Calculations on BH2N(C(CH3)(NCH(CH3)2))(CH(CH3)2) adsorbed on Co(0001) with rev-vdW-DF2 (remark: this method missed its lab check on binding energies; a lower, chelated state may have been missed) yield a ΔG_ads (harmonic approximation, 400 °C, 10 Pa) of -0.09 eV. Calculations on the cyclic adsorbate cyclo[C(CH2CH3)CH2CH2CH2CH] on an Ir(100) slab with optB88-vdW//rev-vdW-DF2 (remark: the same calculation in rev-vdW-DF2 missed its lab check on binding energies) yield a ΔG_ads (harmonic approximation, 200 °C, 10 Pa) of -0.47 eV, a ΔG_ads (harmonic approximation, 300 °C, 10 Pa) of -0.18 eV and a ΔG_ads (harmonic approximation, 400 °C, 10 Pa) of 0.11 eV. With r²SCAN+rVV10//rev-vdW-DF2, we obtain for MoCl4 adsorbed on the (110) facet of tetragonal-phase MoSi2 terminated by molybdenum and silicon (remark: the same calculation in rev-vdW-DF2 missed its lab check on binding energies) a ΔG_ads (harmonic approximation, 200 °C, 10 Pa) of -3.60 eV, a ΔG_ads (harmonic approximation, 300 °C, 10 Pa) of -3.31 eV and a ΔG_ads (harmonic approximation, 400 °C, 10 Pa) of -3.02 eV. With optB88-vdW//rev-vdW-DF2, we obtain for surface-bound F atom on Al-terminated Ni2Al3(10-11) (remark: the same calculation in rev-vdW-DF2 missed its lab check on binding energies) a ΔG_ads (harmonic approximation, 200 °C, 10 Pa) of -4.99 eV, a ΔG_ads (harmonic approximation, 300 °C, 10 Pa) of -4.78 eV and a ΔG_ads (harmonic approximation, 400 °C, 10 Pa) of -4.57 eV. With RPBE//rev-vdW-DF2, we obtain for Cu(iPr-amd) adsorbed on Al/Cu-terminated η2-CuAl(001) (axes b < c < a) (iPr-amd: N,N'-diisopropylacetamidinate) (remark: the same calculation in rev-vdW-DF2 missed its lab check on binding energies) a ΔG_ads (harmonic approximation, 200 °C, 10 Pa) of -1.05 eV, a ΔG_ads (harmonic approximation, 300 °C, 10 Pa) of -0.74 eV and a ΔG_ads (harmonic approximation, 400 °C, 10 Pa) of -0.42 eV. With rev-vdW-DF2, we obtain for single-atom F adsorbate on the Rh(100) facet (remark: this method missed its lab check on binding energies) a ΔG_ads (harmonic approximation, 200 °C, 10 Pa) of -3.03 eV, a ΔG_ads (harmonic approximation, 300 °C, 10 Pa) of -2.82 eV and a ΔG_ads (harmonic approximation, 400 °C, 10 Pa) of -2.62 eV. With r²SCAN+rVV10//rev-vdW-DF2, we obtain for Al(CH3CH(CH2)CH3)2Cp adsorbed on the Al/Ru-terminated RuAl(110) surface (remark: the same calculation in rev-vdW-DF2 missed its lab check on binding energies; an adsorbate's ring lies on the surface, and has nearly left its metal; the slab's lower magnetic state isn't used) a ΔG_ads (harmonic approximation, 200 °C, 10 Pa) of -2.28 eV, a ΔG_ads (harmonic approximation, 300 °C, 10 Pa) of -1.92 eV and a ΔG_ads (harmonic approximation, 400 °C, 10 Pa) of -1.56 eV. With r²SCAN+rVV10//rev-vdW-DF2, we obtain for Al(CH3CH(CH2)CH3)2(Me-amd) adsorbed on Al-terminated θ-CuAl2(001) (Me-amd: N,N'-dimethylacetamidinate) (remark: the same calculation in rev-vdW-DF2 missed its lab check on binding energies) a ΔG_ads (harmonic approximation, 300 °C, 10 Pa) of -0.01 eV and a ΔG_ads (harmonic approximation, 400 °C, 10 Pa) of 0.35 eV.